First-principles data

Task: estimate the r2SCAN result for an In atom (bonded to 5 O; to 6 O without the defect; 2.47 Å from the defect) at an O vacancy holding one H (charge +1; as H on metal; the missing O was bonded to 3 In and 1 Zn; nearest metals Zn at 2.0 Å, In at 2.2 Å, In at 2.5 Å, In at 2.5 Å and In at 3.6 Å) in amorphous In-Ga-Zn-O (In:Ga:Zn = 3:1:2) (remark: not checked against measurements; a learned potential made the glass; without the cell's charged background, about 0.2 eV higher per unit of positive charge; with the core hole its sign may differ).
Answer: initial-state In 1s binding-energy shift (relative to its element's mean in the defect-free film) -0.02 eV and initial-state In 1s binding-energy shift (relative to the same atom without the defect) 0.37 eV

Q: What does rev-vdW-DF2//r2SCAN+rVV10 give for the reaction [C2F3O2]* + HfCl4 → Cl* + [C2F3O2]HfCl3* at a full inhibitor layer of CF3COOH (bound by CF3COOH → C2O2F3* + ½ H2; 6.3 per nm²) on clean Ru(0001) surface (1.57 nm² cell) (remark: not checked against measurements)?
A: The reaction energy (from the separated reactants to the adsorbed products) is -0.24 eV.

Q: What does PBEsol give for a substitutional Al atom (Al_Pt) in platinum (remark: this method missed its lab check)?
A: The relaxation volume is -1.7 Å³, the slope of the formation energy with tensile biaxial strain in the (111) plane is 23 meV/% and the slope of the formation energy with tensile strain under uniaxial stress along [100] is 5 meV/%.

Task: estimate the r2SCAN+rVV10 result for zinc-blende-type GaN alloyed with Sc at a cation fraction of 37.5% (stress-free, one quasi-random Ga30Sc18N48 cell).
Answer: mean Bader charge of Ga 1.62 e, mean Bader charge of Sc 1.88 e and mean Bader charge of N -1.71 e

Q: What does RPBE on rescaled rev-vdW-DF2 geometries give for subsurface H migration toward the (110) surface of Nb (1.6 H atoms/nm², from its most stable site 2.15 to 4.3 Å deep to that up to 2.15 Å deep)?
A: The overall barrier (without zero-point energy) is 0.33 eV.

Q: What does DD-r2SCAN give for the vacancy-H pair (V_Ga–Hᵢ) in β-gallium sesquioxide (C2/m, #12) (in its lowest form at each charge) (remark: not checked against measurements)?
A: The lowest principal value of the elastic dipole (positive if it expands the crystal) (charge -2, Fermi level at the valence band top) is -14.5 eV, the middle principal value of the elastic dipole (positive if it expands the crystal) (charge -2, Fermi level at the valence band top) is 3.9 eV and the highest principal value of the elastic dipole (positive if it expands the crystal) (charge -2, Fermi level at the valence band top) is 7.1 eV.

Task: estimate the r2SCAN+rVV10 result for one CH4 molecule in amorphous Si₂₈B₆P₄O₇₅ (BPSG, 3 B : 2 P : 14 Si) (at one cell's lowest site, centred 2.93 Å from the nearest atom of the undisturbed glass, closest contact H to O 2.55 Å) (remark: not checked against measurements; the glass is a bond-switching model).
Answer: solution energy (from the free gas, negative if bound) -0.29 eV and zero-point correction to the solution energy 0.05 eV

Q: What does PBE0-D3(BJ)//ωB97X-D3(BJ) give for gaseous SiMeBr3 (name: tribromo(methyl)silane) (remark: not checked against measurements)?
A: The vertical ionization energy is 10.12 eV, the adiabatic ionization energy is 9.86 eV, the adiabatic electron affinity is 0.85 eV and the anion vertical detachment energy is 2.60 eV.